Simulation summary

crystal; space group; system; method; remark; result; measured
monoclinic ScSbSe3; P21/m, no. 11; -; GLLB-SC; -; hole effective mass m_h* harmonically averaged over directions 0.729 m0; -
orthorhombic CuInS2; Pna21, no. 33; -; LDA; doubtful: the gap is so narrow that the bands may be inverted; hole effective mass m_h* harmonically averaged over directions 0.190 m0; CuInS2 (roquesite, I-42d): hole mass = 1.3 m_e (Hall effect)
RbNa2SbO4; I-42m; -; MS-PBEl; doubtful; hole effective mass m_h* harmonically averaged over directions 3.739 m0; -
monoclinic ordered HfS1.5Se0.5; Pm, no. 6; -; rVV10; -; hole effective mass m_h* harmonically averaged over directions 0.353 m0; -
tetragonal Fr2NiH4; I4/mmm, no. 139; -; PBEsol; doubtful; hole effective mass m_h* harmonically averaged over directions 6.281 m0; -
orthorhombic WMoS2Se2; Pmc21, no. 26; -; rev-vdW-DF2; -; hole effective mass m_h* harmonically averaged over directions 0.898 m0; -
BaSrCrO4; P21/m; -; r2SCAN; doubtful; hole effective mass m_h* harmonically averaged over directions 4.823 m0; -
monoclinic MgCd2Zn5O8; Pm, no. 6; -; r2SCAN; -; "hole effective mass m_h* harmonically averaged over directions 0.562 m0; ΔE_mix vs. Pm Mg3Zn5O8 and Pm Cd3Zn5O8 -6.990 meV per atom"; -
monoclinic Sc2SbAsO6; Pm, no. 6; -; PBEsol; -; "hole effective mass m_h* harmonically averaged over directions 1.762 m0; ΔE_mix vs. R3m ScAsO3 and R3m ScSbO3 2.894 meV per atom"; -
HBiSe2O6; Cc; sheet, 3 layers; LDA; -; hole effective mass m_h* harmonically averaged over directions 2.553 m0; -
triclinic In2SbAsS6Se2; P1, no. 1; -; TASK; -; hole effective mass m_h* harmonically averaged over directions 1.217 m0; -
monoclinic Na3AgAu2C6; C2/m, no. 12; -; rev-vdW-DF2; -; hole effective mass m_h* harmonically averaged over directions 0.907 m0; -
monoclinic Ca6SeTe5; C2/m, no. 12; -; r2SCAN; -; "hole effective mass m_h* harmonically averaged over directions 0.366 m0; G_H 27.58 GPa; modulus of elasticity (Hill average) 67.71 GPa; polycrystalline Poisson's ratio ν (Hill average) 0.228; longitudinal sound velocity v_l (polycrystalline) 4.314 km/s; transverse wave speed c_T in a polycrystalline solid 2.562 km/s"; -
Ba2Sr3Au2O8; Fmm2; -; PBEsol+D3(BJ); -; hole effective mass m_h* harmonically averaged over directions 1.471 m0; -
orthorhombic GaAl3Sb2As2; Amm2, no. 38; -; PBEsol; -; "hole effective mass m_h* harmonically averaged over directions 0.149 m0; G_H 33.99 GPa; modulus of elasticity (Hill average) 86.00 GPa; maximum zone-centre phonon frequency ω_max of the modelled cell 350.3 1/cm; polycrystalline Poisson's ratio ν (Hill average) 0.265; H_V (empirical estimate) 5.133 GPa"; -
orthorhombic CdZn3S3Te; Imm2, no. 44; -; PBEsol; -; hole effective mass m_h* harmonically averaged over directions 0.253 m0; -
Sn2Si3GeSe12; P1; -; r2SCAN; doubtful; hole effective mass m_h* harmonically averaged over directions 1.000 m0; -
NaICl2; P63/mmc; -; r2SCAN; -; hole effective mass m_h* harmonically averaged over directions 1.240 m0; -
monoclinic Hf2ZrSn2S10; Cm, no. 8; two-dimensional crystal, 2 layers; r²SCAN+D3(BJ); -; hole effective mass m_h* harmonically averaged over directions 0.448 m0; -
tetragonal RbCl2F; P4/mmm, no. 123; -; WC; doubtful; hole effective mass m_h* harmonically averaged over directions 2.314 m0; -
triclinic RbCdSbBr3Cl3; P1, no. 1; -; rSCAN; doubtful; hole effective mass m_h* harmonically averaged over directions 3.590 m0; -
monoclinic Hf4PtS10; C2/m, no. 12; -; LDA; -; hole effective mass m_h* harmonically averaged over directions 0.856 m0; -
SrAgSbSe3; P21/m; -; HSE06; -; "hole effective mass m_h* harmonically averaged over directions 1.300 m0; maximum zone-centre phonon frequency ω_max of the modelled cell 186.4 1/cm"; -
monoclinic MgBeSi2As2P2; C2, no. 5; -; HSE06; -; "hole effective mass m_h* harmonically averaged over directions 0.318 m0; ΔE_mix vs. I-4 MgBeSi2As4 and I-4 MgBeSi2P4 6.302 meV per atom"; -
orthorhombic GaAl4PSb4; Imm2, no. 44; -; PBEsol; -; "hole effective mass m_h* harmonically averaged over directions 0.303 m0; G_H 31.60 GPa; modulus of elasticity (Hill average) 80.08 GPa; polycrystalline Poisson's ratio ν (Hill average) 0.267; H_V (empirical estimate) 4.772 GPa"; -
monoclinic ZrTi2Pt2NiGe3; Cm, no. 8; -; PBEsol; -; "hole effective mass m_h* harmonically averaged over directions 0.653 m0; G_H 69.79 GPa; modulus of elasticity (Hill average) 182.7 GPa; maximum zone-centre phonon frequency ω_max of the modelled cell 296.3 1/cm; ΔE_mix vs. Imm2 Ti3Pt2NiGe3 and Imm2 Zr3Pt2NiGe3 13.73 meV per atom; polycrystalline Poisson's ratio ν (Hill average) 0.309"; -
Mg2Ga2S5; C2/m; -; rev-vdW-DF2; -; hole effective mass m_h* harmonically averaged over directions 0.780 m0; -
monoclinic Cu2ZrS3; P21/m, no. 11; -; rVV10; doubtful; hole effective mass m_h* harmonically averaged over directions 1.144 m0; -
Fe2Si8As3P5; P1; -; MGGAC; doubtful; hole effective mass m_h* harmonically averaged over directions 2.154 m0; -
orthorhombic ScTeI; Pmmn, no. 59; two-dimensional crystal, 2 layers; rVV10; -; hole effective mass m_h* harmonically averaged over directions 0.235 m0; -
rhombohedral SnGe4SSe4; R3m, no. 160; -; r2SCAN; -; hole effective mass m_h* harmonically averaged over directions 0.320 m0; -
orthorhombic SnSi3Ge4C8; Fmm2, no. 42; -; LDA; -; hole effective mass m_h* harmonically averaged over directions 0.438 m0; -